We ran DFT-PBE on the (010) surface of Sc4AlInN6 in Pmmn (9.4 Å film) and found that its surface energy is 2.4 J m-2.
When the (11-20) surface of SnGeSTe in R3m (4.2 Å thick) is calculated with DFT-PBEsol, the surface energy is 0.2 J m-2.
When the (110) surface of CoRhAl2 in P4/mmm (8.3 Å thick) is calculated with r2SCAN+rVV10 (remark: doubtful: it includes the strain energy of another functional's geometry), the surface energy is 2.4 J m-2.
When the (010) surface of In2Al2N3P in Cm (3.5 Å thick) is calculated with MACE-MPA-0+D3(BJ) (machine-learned potential), the surface energy is 1.2 J m-2.